When one impact of a neutral 25 eV Kr atom on (2×1) O overlayer of 0.5 ML coverage on Mo(110), O in threefold hollows (incident along the normal, on a line that passes 0.97 Å from Mo 0.1 Å below the top and 1.70 Å from Mo at the top, slab at 0 K) is calculated with PBEsol molecular dynamics (remark: not checked against measurements; one trajectory, not a mean), the reflected Kr kinetic energy is 2.34 eV and the fraction of incident energy retained by the reflected Kr is 9.4 %.